Simulation summary

- cubic K2SiF6 [Fm-3m, No. 225]: r²SCAN+rVV10 bulk elastic modulus 29 GPa